Simulation summary

LaCu2Ga3 (space group P6/mmm) by vdW-DF-cx → electronic density of states near the Fermi level (within about 0.4 eV) 0.329 states/eV per atom
Pd3Te8 (space group R-3) by r2SCAN+SOC → electronic density of states near the Fermi level (within about 0.4 eV) 0.507 states/eV per atom
Sr5Bi3 (space group P63/mcm), La substituting for Sr (14-fold site), 1 in 20 by HSE06 hybrid DFT (remark: doubtful: a missing or small moment may come from starting with too little spin, or none) → electronic density of states near the Fermi level (within about 0.4 eV) 0.253 states/eV per atom
CaZrIr4Si4 (space group P4/mmm), Ge at the Si position (Ge(Si)) (site 2 of 2), 1 out of 16 by r2SCAN+SOC → electronic density of states near the Fermi level (within about 0.4 eV) 0.289 states/eV per atom
IrPdCuGa (space group F-43m), Li at the Ga position (Li(Ga)), 1 out of 8 by HSEsol → electronic density of states near the Fermi level (within about 0.4 eV) 0.337 states/eV per atom
TiTa5Al2C4 (space group P3m1), Ge at the Al position (Ge(Al)) (next to 6 Al and 6 Ta), 1 out of 8 by r2SCAN+rVV10 → electronic density of states near the Fermi level (within about 0.4 eV) 0.269 states/eV per atom
TiIn3 (space group I4/mmm), neutral interstitial C (C(i)), supercell of 36 atoms by DFT (PBEsol) → electronic density of states near the Fermi level (within about 0.4 eV) 0.472 states/eV per atom
PtNi5GeSi5 (space group Pm), neutral Ni-site vacancy (V(Ni)) (site 1 of 5), supercell of 24 atoms by HSE06 hybrid DFT → electronic density of states near the Fermi level (within about 0.4 eV) 0.215 states/eV per atom
In5SbTe9 (space group P31m) by r2SCAN+D3(BJ) → electronic density of states near the Fermi level (within about 0.4 eV) 0.224 states/eV per atom
Ag2SnSbTe4 (space group P2/m), Bi substituting for Sb, 1 in 4 by DFT (PBEsol) → electronic density of states near the Fermi level (within about 0.4 eV) 0.330 states/eV per atom
IrCo9 (space group P-6m2), Pd at the Co position (Pd(Co)) (site 1 of 5), 11.1% Pd doping by HSE06 hybrid DFT (remark: doubtful: the run may have ended in a false, metastable or unconverged electronic or spin state) → electronic density of states near the Fermi level (within about 0.4 eV) 0.299 states/eV per atom, spin polarisation in the vicinity of the Fermi level 5.71 %, total magnetization of the cell 17.03 Bohr magnetons, highest spin moment of any atom 2.333 Bohr magnetons
SrLaIr4Ge4 (space group P4/mmm), Si at the Ge position (Si(Ge)) (site 1 of 2), 1 out of 16 by HSE12s → electronic density of states near the Fermi level (within about 0.4 eV) 0.293 states/eV per atom